Calculated properties

compound  space group  system  functional  remark  result
ordered Ga<sub>0.75</sub>Al<sub>0.25</sub>P  C222<sub>1</sub>, #20  Ga-site Si (SiGa) (site 1 of 2), 1 of 12 replaced  DFT (LDA)  doubtful: it includes the strain energy of another functional's geometry  substitution energy 1.34 eV
CaSn<sub>2</sub>Se<sub>3</sub>  C2/m, #12  (010) facet, 19.0 Å thick layer  DFT-HSE06  -  computed E<sub>g</sub> (direct) 0.745 eV